First-principles data

Within rev-vdW-DF2, cyclo[C(C(C)(CH2))CH(O)CC(C)CHCH] adsorbate on the (0001) surface of ruthenium (remark: this method missed its lab check) is found to have a formation energy (against CH4(g), H2O(g) and H2(g)) of 11.16 eV.